Computed values

Task: estimate the transition-state theory on RPBE//r²SCAN+rVV10 result for the etch step (*O)2(*SiF)SiF + HF(g) → (*O)(*SiF)SiF2 + *OH (HF breaking the Si-O back bond; O inserted in two of its back bonds) on F/Si(100)-(2×1) with F-Si-Si-F dimers (supercell cross-section 1.18 nm²) (remark: r2SCAN+rVV10 missed its lab check on barriers).
Answer: base-10 logarithm of the reaction rate in s⁻¹ per unoccupied site, starting from the gaseous reactant at 1 Torr and 25 °C -12.7, base-10 logarithm of the reaction rate in s⁻¹ per unoccupied site, starting from the gaseous reactant at 1 Torr and 250 °C -6.2 and base-10 logarithm of the reaction rate in s⁻¹ per unoccupied site, starting from the gaseous reactant at 1 Torr and 600 °C -2.7

Q: What does transition-state theory on rev-vdW-DF2//r²SCAN+rVV10 give for the reaction N-H* + ZrCl4 → N-ZrCl3* + HCl (first ligand exchange) on NH2-terminated α-cristobalite SiO2(101) (4.9 groups per nm²) (slab area 1.63 nm² per cell) (remark: r2SCAN+rVV10 missed its lab check on barriers; the products lie above the transition state; the surface is metastable, as it has a lower form)?
A: The base-10 logarithm of the forward reaction rate (s⁻¹ per vacant site) for the gaseous reactant at 1 Torr and 400 °C is 3.6, the log10 k for the surface reaction of the adsorbed reactant (k in s⁻¹, 100 °C) is -0.6, the log10 k for the surface reaction of the adsorbed reactant (k in s⁻¹, 200 °C) is 2.1, the log10 k for the surface reaction of the adsorbed reactant (k in s⁻¹, 300 °C) is 3.8 and the log10 k for the surface reaction of the adsorbed reactant (k in s⁻¹, 400 °C) is 5.0.